First-principles data

calcium hydride iodide (CaHI) (P4/nmm, no. 129) by DD-r2SCANH with spin-orbit coupling → E_g^dir − E_g (DD-r2SCANH) 0.40 eV
tin difluoride (SnF₂) (Ama2, no. 40) by DD-r2SCANH with spin-orbit coupling → E_g^dir − E_g (DD-r2SCANH) 0.06 eV